Calculated properties

We ran r2SCAN+rVV10 on rescaled rev-vdW-DF2 geometries on Nb in place of one Co atom 4.1 Å below the Al/Co-terminated CoAl(110) surface (remark: the same calculation in rev-vdW-DF2 missed its lab check on pure metals; the slab may have a lower magnetic state) and found that its substitution energy (Nb taken from solid Nb, Co returned to ferromagnetic solid Co) is 3.04 eV. We ran LAK with a full core hole on r2SCAN geometries on an O atom (neighbours In at 2.06 Å (which has 5 O), In at 2.14 Å (5 O), In at 2.14 Å (5 O)) in amorphous indium-gallium oxide (3:1 In:Ga) (defect-free quenched configuration #8, spectral broadening 1 eV, measured ZnO peak used as the energy calibration standard) (remark: such values missed their lab check; a learned potential made the glass) and found that its peak energy of the O K-edge absorption (5th of 5 peaks) is 546.5 eV. We ran r2SCAN+rVV10 on a free-standing HfO2 slab (parent phase: tetragonal P42/nmc, orientation: (101), cation layers: 6) (indexed on a 3.6 × 3.6 × 5.2 Å cell, bare, doped with 1 Y for Hf and 1 interstitial H per 45 Å² cell, dopants in the middle layers) (remark: not checked against measurements; the doped film is only metastable) and found that its mean change on doping in the bond vectors of cation layer 1 (counted from the surface, mean of both faces) is 0.10 Å, its mean change on doping in the bond vectors of cation layer 2 (counted from the surface, mean of both faces) is 0.12 Å and its mean change on doping in the bond vectors of cation layer 3 (counted from the surface, mean of both faces) is 0.28 Å. When hafnium at the silicon position complexed with tin at the silicon position in quartz (SiO2) (P3221, trigonal) (charge -1, spin 1/2, about C1 symmetry, nucleus: O with 2 Si at 1.61 to 1.62 Å, 3.14 Å from the atom with the most spin) is calculated with HSE (remark: a lower, rearranged state exists), the isotropic ¹⁷O hyperfine coupling a is -40.4 MHz, the axial ¹⁷O hyperfine coupling b (A∥ = a + 2b) is -4.01 MHz, the quadrupole coupling eQVzz/h of ¹⁷O is -5.70 MHz, the field-gradient asymmetry η is 0.16, the net spin on the atom (in its Voronoi cell) is 0.063 electrons and the net s spin on the atom (in its PAW sphere) is 0.004 electrons. When rhodium at the molybdenum position in MoSi2 (I4/mmm, tetragonal) (element-rich limits at μi = μi(pure element) or where a vacancy formation energy reaches zero, other compounds neglected) is calculated with optB86b-vdW on r2SCAN geometries (remark: not checked against measurements; may not be converged with the cell's size), the solution energy (Mo-rich, Rh from bulk Rh) is 1.04 eV and the solution energy (Si-rich, Rh from bulk Rh) is -0.34 eV. We ran LC-ωPBE-D3(BJ)/SMD//B3LYP-D4 on the aqueous cleavage of the Si-Si bond of Si(SiH3)F2-SiH3 (a cluster model of silicon) by OH⁻ (6 further explicit waters, etchant at 1 mol/L, associative path) (remark: this method missed its lab check; in ωB97M-V/SMD it lies below a neighboring minimum, so is no barrier from that side) and found that its Gibbs energy of the first transition state relative to the separated reactants (Si-O forms and H transfer, 25 °C) is 16.1 kJ/mol. When interstitial bromine in Al (Fm-3m, cubic) (HBr/H2 atmosphere at 1 bar per gas, in the absence of compound formation) is calculated with r²SCAN (remark: not checked against measurements; the small cell strains the interstitial, raising its energy), the log10 of the solubility in Br atoms per host atom (100 °C) is -78.6, the log10 of the solubility in Br atoms per host atom (400 °C) is -45.8 and the log10 of the solubility in Br atoms per host atom (800 °C) is -30.5. When the A-type step on the (111) surface of CoSi2 (CaF2-type, no reconstruction, step one layer high) is calculated with LDA on rescaled PBEsol geometries (remark: not checked against measurements; not resolved from the numerical error), the step-step repulsion coefficient A (in an energy per length of A/w² for terraces of width w) is 579 meV Å. When monoclinic (P21/c) HfO2 with La on 6.25% of the cation sites and P on 6.25% of the cation sites (stress-free, one quasi-random Hf28La2P2O64 cell) is calculated with r²SCAN (remark: not checked against measurements; the polar phase is strongly distorted), the energy relative to the polar Pca21 phase is -47.0 meV per formula unit. When titanium at the magnesium position complexed with a vacancy on the oxygen sublattice in MgO (charge -1, spin 3/2, about C4v symmetry, nucleus: Mg with 5 O at 2.11 to 2.15 Å, 2.81 Å from the atom with the most spin, mean of 4 alike) is calculated with HSE (remark: the isotropic part lacks core polarization), the principal ²⁵Mg hyperfine value (smallest in size) is -6.87 MHz, the principal ²⁵Mg hyperfine value (middle in size) is -7.07 MHz and the principal ²⁵Mg hyperfine value (largest in size) is -8.94 MHz. When the reaction Co(acac)2* → Co(acac)* + acac* on Co/Si-terminated CoSi(100) precovered with 14.1 Si per nm² (1.56 nm² cell, acac: acetylacetonate) is calculated with harmonic transition-state theory on rev-vdW-DF2 (remark: this method missed its lab check on clean surfaces' barriers; the surface itself rearranges; an adsorbed state may be short-lived; DFT didn't follow the whole path; may be too fast, as any rise to the separated fragments isn't counted), the log10 of the forward rate constant in s⁻¹ (200 °C) is 4.8, the log10 of the forward rate constant in s⁻¹ (300 °C) is 6.3 and the log10 of the forward rate constant in s⁻¹ (400 °C) is 7.4. We ran HSE06 ΔSCF on r2SCAN+rVV10 geometries on a C atom (in C6H17HfN2O; bonded to 3 H and C; one of 2 alike) of the adsorbed product of the step O-Hf(NEtMe)3* + H2O → O-Hf(NEtMe)2(OH)* + HNEtMe (earlier: Hf(NEtMe)4 binds at O-H and loses NEtMe as HNEtMe) on hydroxylated m-ZrO2(001) at a bridging OH coverage of 7.5 nm⁻² (areal coverage of 0.93 per square nanometer) (remark: its lab check passed, but had no case like this; the product may have lower forms) and found that its core-level C 1s binding energy (from the vacuum level of the adsorbate-free surface, calibrated to one measured line) is 289.48 eV. We ran HSE on gallium on the silicon site near the interface of Si3N4 on polar-face Al0.25Ga0.75N (interface 1, a-Si3N4 on the metal face of Al0.25Ga0.75N(0001), 1.7 Å into the Si3N4, site coordinated by 4 N) (remark: one site in one model; shallow levels aren't counted) and found that its stable charge with the Fermi level at the VBM of Al0.25Ga0.75N is 1 e and its stable charge with the Fermi level at the CBM of Al0.25Ga0.75N is -1 e. When the aqueous conversion of [Cu(C5H8NO2)(H2O)4]⁺ (octahedral, doublet, ligand bound by 1 amine N and 1 carboxyl O) to [Cu(C5H8NO2)(H2O)3]⁺ (square pyramidal, doublet, ligand bound by 1 amine N and 1 carboxyl O) (balanced by liquid water; ligand, in any protonation state: L-prolinate) is calculated with LC-ωPBE-D3(BJ)/SMD//B3LYP-D4 with no outer waters (remark: not checked against measurements), the standard Gibbs energy change at 25 °C is -6.2 kJ/mol. When a surface Ru atom (bonded to H, O and 9 Ru, and to O of the adsorbate; 1.1 Å below the adsorbate-free surface's top heavy atom) beside the adsorbed product of the step MeOH → OMe* + H* (MeOH dissociates at a bond to H) on Ru(0001)-p(2×2)-O (θ = 1/4, hcp sites) (areal coverage of 0.99 per square nanometer) is calculated with r2SCAN ΔSCF on r2SCAN+rVV10 geometries (remark: the product may have lower forms), the core-level Ru 3d5/2 binding energy (from the Fermi level, calibrated to one measured line) is 280.27 eV, the core-level Ru 3d5/2 binding-energy shift (relative to the substrate's own line) is 0.27 eV, the initial-state part of the Ru 3d5/2 shift (relative to the substrate's own line) is 0.35 eV and the final-state (screening) part of the Ru 3d5/2 shift (relative to the substrate's own line) is -0.08 eV. We ran r²SCAN on boron at the gallium position complexed with a vacancy on the gallium sublattice in GaSb (minimum-energy geometry along the jump path) (remark: not checked against measurements) and found that its relaxation volume (charge -3, Fermi level at the valence band top) is -43.6 Å³ and its relaxation volume (charge -3, Fermi level at the conduction band bottom) is -111.4 Å³.